Compound  Symmetry  Case  Theory  Remark  ΔE_sub [eV]
GaIn₆As₇  Cm  P(As) center (site 3 of 7), 1 in 21  LDA  doubtful: it includes the strain energy of another functional's geometry  0.0
GeBi₂Te₄  R-3m  S(Te) center (3-fold site), 1 in 16  MACE-MPA-0 (machine-learned potential)  doubtful: it includes the strain energy of another functional's geometry  0.0
Mn3Al10  P63/mmc  As substituting for Al (12-fold site), 1 in 20  HSE06  doubtful  0.3
SrPd2GaSi  P4/nmm  In substituting for Si, 1 in 8  rev-vdW-DF2  doubtful: it includes the strain energy of another functional's geometry  0.2
Mo₃TaS₇Se  P3m1  Br(S) center (site 3 of 7), 1 in 28  r2SCAN+D3(BJ)  -  -0.2
SrMg2Pd  Cmcm  La substituting for Sr, 1 in 8  PET-OMat-S (machine-learned potential)  -  -0.2
enargite-type Cu₃SbS₄  -  Te(Sb) center, 1 in 4  r2SCAN+D3(BJ)  doubtful: it includes the strain energy of another functional's geometry  1.0
AlGa₅P₅As  P3m1  N(P) center (site 1 of 5), 1 in 15  PET-OMAD-S (machine-learned potential)  -  0.7
Al₂Ga₂AsSb₃  Pm  Pb(Ga) center (site 4 of 4), 1 in 8  PBEsol  doubtful  1.2
NiAs-type aluminium arsenide  -  Ta(Al) center, 1 in 18  HSE06  -  0.3
Mo₃TiSi₂C₆  P3m1  Zr(Ti) center, 1 in 4  PBEsol  -  0.5
ZnGePAs  I2₁2₁2₁  Si(Ge) center, 1 in 8  TM  doubtful: it includes the strain energy of another functional's geometry  -0.3
AlB2-type MgB2  P6/mmm  Lu substituting for Mg, 1 in 24  SevenNet-l3i5 (machine-learned potential)  -  -1.8
Ti₂CuTe₄  I4₁/amd  Sn(Ti) center, 1 in 8  r²SCAN  -  1.7
PbPdTi  F-43m  Sb(Pb) center, 1 in 8  r2SCAN+rVV10  -  -0.6
Sr2Bi3  C2/m  Sn substituting for Bi (9-fold site), 1 in 15  PET-MAD-S 1.6 (machine-learned potential)  -  0.5